Sn2TeSe (Pmc21) by HSE06 => calculated energy band gap 0.83 eV
ZrSe3, sheet, +0.8% biaxial strain in its plane by PBEsol => calculated energy band gap 0.33 eV
AuCoSn<sub>2</sub> (P3m1), +1.5% biaxial strain in the (0001) plane by PBEsol => calculated energy band gap 0.00 eV
HfTa2TiO8 (Pm), at 8 GPa by r2SCAN => calculated energy band gap 0.00 eV